Computed values

The (10-10) surface of In5GaN6 (space group P31m) (15.6 Å film) was studied in optB88-vdW, where its electron affinity equals 5.22 eV.